Simulation summary

perovskite (SrTiO3)_8 containing 4 substitutional Ca at Sr positions, one quasi-random cell, (110) film at +2% biaxial strain, space group P1
functional: r²SCAN+rVV10
remark: not checked against measurements; for one orientation of the dopants
maximum displacement of oxygen atoms from their ideal sites: 0.40 Å

perovskite (SrTiO3)_4 containing 1 substitutional Ge at Ti positions, stress-free, space group P4/m
functional: r²SCAN+rVV10
remark: not checked against measurements
maximum displacement of oxygen atoms from their ideal sites: 0.12 Å

anatase-phase TiO2 in which 1 Sc and 1 V replace Ti atoms in a cell of 16 formula units, lowest arrangement found, stress-free, space group P1
functional: r²SCAN+rVV10
remark: not checked against measurements
maximum displacement of oxygen atoms from their ideal sites: 0.22 Å

Ruddlesden-Popper Sr3Ti2O7 with 1 Ca for Sr in 2 formula units, stress-free, space group P1
functional: r²SCAN+rVV10
remark: not checked against measurements
maximum displacement of oxygen atoms from their ideal sites: 0.23 Å

a (110) superlattice of perovskite SrTiO3 and BaTiO3, 1 and 1 cation planes in turn, stress-free, space group Pm
functional: r²SCAN+rVV10
remark: not checked against measurements
maximum displacement of oxygen atoms from their ideal sites: 0.04 Å

(Al + V)-doped rutile TiO2 (8-f.u. cell, Ti sites substituted with 1 Al and 1 V), lowest arrangement found, stress-free, space group P1
functional: r²SCAN+rVV10
remark: not checked against measurements
maximum displacement of oxygen atoms from their ideal sites: 0.10 Å

anatase TiO2 supercell of 8 formula units with 2 Y and 1 Mo substituting for Ti, lowest arrangement found, stress-free, space group P1
functional: r²SCAN+rVV10
remark: not checked against measurements; the anatase cell is partly reconstructed
maximum displacement of oxygen atoms from their ideal sites: 1.26 Å

perovskite SrTiO3 with 2 Er for Ti and 1 O vacancy in 4 formula units, lowest arrangement found, stress-free, space group Pm
functional: r²SCAN+rVV10
remark: not checked against measurements
maximum displacement of oxygen atoms from their ideal sites: 0.56 Å

rutile TiO2 with 1 Ba for Ti and 2 Ta for Ti in 8 formula units, lowest arrangement found, stress-free, space group Cm
functional: r²SCAN+rVV10
remark: not checked against measurements; the rutile cell is probably only metastable; the rutile cell is partly reconstructed
maximum displacement of oxygen atoms from their ideal sites: 0.85 Å

perovskite (SrHfO3)_8 containing 4 substitutional Ba at Sr positions, one quasi-random cell, stress-free, space group Pmm2
functional: r²SCAN+rVV10
remark: not checked against measurements
maximum displacement of oxygen atoms from their ideal sites: 0.34 Å

perovskite (SrHfO3)_8 containing 4 substitutional Ca at Sr positions, one quasi-random cell, stress-free, space group Pm
functional: r²SCAN+rVV10
remark: not checked against measurements
maximum displacement of oxygen atoms from their ideal sites: 0.61 Å

anatase TiO2 with 2 Sc for Ti and 2 Ta for Ti in 8 formula units, lowest arrangement found, stress-free, space group P-1
functional: r²SCAN+rVV10
remark: not checked against measurements
maximum displacement of oxygen atoms from their ideal sites: 0.17 Å